Computed values

PBEsol on HSE06 geometries predicts that a substitutional Ir atom in cubic diamond (C) (charge 0, spin 1/2, about C3v symmetry, nucleus: C with 4 C at 1.52 to 1.55 Å, 4.01 Å from the atom with the most spin, mean of 3 alike) has an isotropic ¹³C hyperfine coupling a of 17.1 MHz, an axial ¹³C hyperfine coupling b (A∥ = a + 2b) of 1.36 MHz and a net spin on the atom (in its Voronoi cell) of 0.012 electrons. DD-PBE0 on HSE06 geometries gives Si-site Mg adjacent to C-site N in 4H-SiC (4H polytype, charge 0, spin 1/2, on the hexagonal site of C and the quasi-cubic site of Si, about C1 symmetry, nucleus: C with 4 Si at 1.88 to 1.90 Å, 2.88 Å from the atom with the most spin, the higher in isotropic coupling's size of 2 such) an isotropic ¹³C hyperfine coupling a of 11.3 MHz, an axial ¹³C hyperfine coupling b (A∥ = a + 2b) of 6.85 MHz and a net spin on the atom (in its Voronoi cell) of 0.061 electrons.